Calculated properties

We ran DFT-HSE06 on Be on Si's site in diamond cubic Si (Fd-3m) (charge -1, spin 1/2, about C3v symmetry) (remark: probably depends on the cell's size) and found that its net spin on all the Be atoms is 0.12 electrons and its net spin on all the Si atoms is 0.88 electrons.